## Ti2Ni2Cu2InAl in P-4m2
r²SCAN+rVV10 results
E_f: -0.40 eV/atom

## Mg2Pb3S3Se2 in R-3m
TM results
average electron effective mass: 0.29 m₀

## Ag2HgSiSe3Te in Cm, ε_biax = +1.5% in the (001) plane, all other strains zero
r²SCAN+SOC results
calculated band gap: 0.18 eV

## RbBrF2 in P63/mmc, ε_biax = +1% in the (0001) plane
HISS results
remark: without LO-TO splitting
highest phonon wavenumber at q = 0 (without LO–TO splitting): 520 1/cm

## Ba3Lu4O9 in R32
MACE-MPA-0+D3(BJ) (machine-learned potential) results
bulk modulus B0: 114 GPa

## 1T-SnSe2 in P-3m1, at 1 GPa
LDA (VWN) results
calculated band gap: 0.36 eV
lab value: SnSe2 (P-3m1) at ambient pressure: band gap 1.02 eV

## Hf3TaCN3 in Pmmm
PBEsol results
atomic volume: 11.3 Å³ per atom

## Pd2InHf in P4/mmm
HSE06 results
remark: without LO-TO splitting
highest phonon wavenumber at q = 0 (without LO–TO splitting): 162 1/cm

## Pt2AgAu in P2/m
LDA results
remark: without LO-TO splitting
highest phonon wavenumber at q = 0 (without LO–TO splitting): 221 1/cm

## BeMg3S4 in I-42m
G0W0+BSE results
n_BSE(589 nm): 2.151

## CuGeSbTe in R3m, on the lattice of CuGeAsTe
WC results
DOS within ~0.2 eV of EF: 0.187 states/eV per atom
mean magnitude of the group velocity on the Fermi surface: 5.547 10⁵ m/s

## Cu3AsS4 in P-43m, uniaxially strained by -1% along [110]
PET-OMat-S (machine-learned potential) results
E_strained − E_unstrained: 0.525 meV/atom
applied uniaxial stress (σ > 0 for tension): -0.845 GPa